DFT results

a-InGaZnO$_4$ with OH coverage of 6.9 nm⁻², C atom (in C6H18HfN3; bonded to 3 H and N; C-N 1.45 Å; one of 5 alike) of the adsorbed product of the step O-H* + Hf(NMe2)4 → O-Hf(NMe2)3* + HNMe2, coverage 0.86 per nm² / PBEsol ΔSCF on r²SCAN+rVV10 geometries (remark: its lab check passed, but had no case like this; one small patch, and a learned potential made the glass; the surface is metastable, as it has a lower form; the product may have lower forms) / core-level C 1s binding energy (from the vacuum level of the adsorbate-free surface, calibrated to one measured line): 289.89 eV
pristine β-Si$_3$N$_4$(0001), C atom (bonded to 3 H and N; one of 2 alike) of intact adsorbed HNMe2, coverage 0.67 per nm² / PBEsol ΔSCF on r²SCAN+rVV10 geometries (remark: its lab check passed, but had no case like this; the surface is metastable, as it has a lower form) / core-level C 1s binding energy (from the vacuum level of the adsorbate-free surface, calibrated to one measured line): 291.67 eV
a-Al$_2$O$_3$ with OH coverage of 7.2 nm⁻², C atom (in CHO2; bonded to H and 2 O) of reacted HCOOH (split into CHO2 (on Al) and H (on O)), coverage 0.90 per nm² / PBEsol ΔSCF on r²SCAN+rVV10 geometries (remark: one small patch, and a learned potential made the glass; the surface is metastable, as it has a lower form; other products may be lower; less sure, as electrons probably drifted into a level that the hole pulls down) / core-level C 1s binding energy (from the vacuum level of the adsorbate-free surface, calibrated to one measured line): 293.98 eV
gaseous bis(cyclopentadienyl)dimethylzirconium (ZrCp2Me2), C atom (bonded to H, 2 C and Zr; one of 10 alike), isolated molecule / RPBE ΔSCF on r²SCAN+rVV10 geometries (remark: its lab check passed, but lacked some of these elements) / core-level C 1s binding energy (from the vacuum level, calibrated to one measured line): 290.01 eV / core-level C 1s binding-energy shift (relative to C bonded to 4 H in gaseous CH4): -0.83 eV
(101) face of alpha-cristobalite SiO$_2$ carrying 4.9 hydroxyls per square nanometre as single silanols, C atom (bonded to 2 H, C and Ga; one of 3 alike) of intact adsorbed GaEt3, coverage 0.61 per nm² / PBEsol ΔSCF on r²SCAN+rVV10 geometries (remark: its lab check passed, but had no case like this) / core-level C 1s binding energy (from the vacuum level of the adsorbate-free surface, calibrated to one measured line): 288.93 eV
amorphous HfO2 with 6.7 OH per nm², C atom (bonded to H and 2 C; one of 3 alike) of intact adsorbed pyridine, coverage 0.84 per nm² / PBEsol ΔSCF on r²SCAN+rVV10 geometries (remark: its lab check passed, but had no case like this; one small patch, and a learned potential made the glass) / core-level C 1s binding energy (from the vacuum level of the adsorbate-free surface, calibrated to one measured line): 289.96 eV
clean Mo(110), C atom (bonded to H, 2 C and Mo, and to Mo of the surface; C-C 1.44 to 1.48 Å, C-Mo 2.40 Å, C-surface Mo 2.55 Å; one of 2 alike) of intact adsorbed Mo(C6H6)2, coverage 0.89 per nm² / RPBE ΔSCF on r²SCAN+rVV10 geometries (remark: its lab check passed, but had no case like this; partly dissociated, with a bond stretched by over 18%; at best metastable, as a reacted form is lower) / core-level C 1s binding energy (from the Fermi level, calibrated to one measured line): 284.46 eV
clean Ru(0001), C atom (in C4CrO4; bonded to O and Cr, and to 2 Ru of the surface) of reacted Cr(CO)6 (split into C4CrO4 (on Ru) and 2 × CO (on Ru)), coverage 0.99 per nm² / RPBE ΔSCF on r²SCAN+rVV10 geometries (remark: its lab check passed, but had no case like this; other products may be lower) / core-level C 1s binding energy (from the Fermi level, calibrated to one measured line): 284.83 eV
bare MgO(100) surface, C atom (in C2H6N; bonded to 3 H and N; one of 2 alike) of the adsorbed product of the step SiMe3(NMe2) → SiMe3* + NMe2*, coverage 0.71 per nm² / HSE06 ΔSCF on r²SCAN+rVV10 geometries (remark: its lab check passed, but had no case like this; the product may have lower forms) / core-level C 1s binding energy (from the vacuum level of the adsorbate-free surface, calibrated to one measured line): 288.90 eV
pristine (010) facet of Pnma NiSi (smallest lattice constant b), C atom (in C5H5; bonded to H and 2 C, and to Ni of the surface; one of 4 alike) of reacted MgCp2 (split into C5H5Mg (on Ni) and C5H5 (on Ni and Si)), coverage 0.89 per nm² / PBEsol ΔSCF on r²SCAN+rVV10 geometries (remark: its lab check passed, but had no case like this; the thin slab distorts; the surface is metastable, as it has a lower form; other products may be lower) / core-level C 1s binding energy (from the Fermi level, calibrated to one measured line): 284.49 eV
gaseous tetrakis(dimethylamino)silane (Si(NMe2)4), C atom (bonded to 3 H and N; one of 8 alike), isolated molecule / r²SCAN ΔSCF on r²SCAN+rVV10 geometries / core-level C 1s binding energy (from the vacuum level, calibrated to one measured line): 290.99 eV / core-level C 1s binding-energy shift (relative to C bonded to 4 H in gaseous CH4): 0.15 eV / initial-state part of the C 1s shift (relative to C bonded to 4 H in gaseous CH4): 0.93 eV / final-state (screening) part of the C 1s shift (relative to C bonded to 4 H in gaseous CH4): -0.78 eV
gaseous (cyclopentadienyl)tris(dimethylamido)titanium (TiCp(NMe2)3), C atom (bonded to 3 H and N; one of 6 alike), isolated molecule / PBEsol ΔSCF on r²SCAN+rVV10 geometries / core-level C 1s binding energy (from the vacuum level, calibrated to one measured line): 290.66 eV / core-level C 1s binding-energy shift (relative to C bonded to 4 H in gaseous CH4): -0.18 eV
dimerized Si(100) (2×1) with a monolayer of H, one on each dimer atom, C atom (in C5H6F3O2; bonded to H, O and 2 C) of reacted trifluoroacetylacetone (enol) (turned into C5H6F3O2 (with H from the slab, on Si)), coverage 0.85 per nm² / r²SCAN ΔSCF on r²SCAN+rVV10 geometries (remark: its lab check passed, but had no case like this; other products may be lower) / core-level C 1s binding energy (from the vacuum level of the adsorbate-free surface, calibrated to one measured line): 291.73 eV
bare NiAl(110) surface, C atom (bonded to H and C, and to Al and 2 Ni of the surface; one of 2 alike) of intact adsorbed C2H2, coverage 1.08 per nm² / PBEsol ΔSCF on r²SCAN+rVV10 geometries (remark: its lab check passed, but had no case like this) / core-level C 1s binding energy (from the Fermi level, calibrated to one measured line): 283.74 eV
clean W(110), C atom (in C2H6Al; bonded to 3 H and Al, and to W of the surface) of reacted AlMe2Cl (split into C2H6Al (on W) and Cl (on W)), coverage 0.88 per nm² / r²SCAN ΔSCF on r²SCAN+rVV10 geometries (remark: its lab check passed, but had no case like this; other products may be lower) / core-level C 1s binding energy (from the Fermi level, calibrated to one measured line): 283.37 eV
clean Co(0001), C atom (in C4H10Ga; bonded to 2 H, C and Ga; one of 2 alike) of reacted GaEt3 (split into C4H10Ga (on Co) and C2H5 (on Co)), coverage 1.19 per nm² / r²SCAN ΔSCF on r²SCAN+rVV10 geometries (remark: its lab check passed, but had no case like this; other products may be lower) / core-level C 1s binding energy (from the Fermi level, calibrated to one measured line): 283.17 eV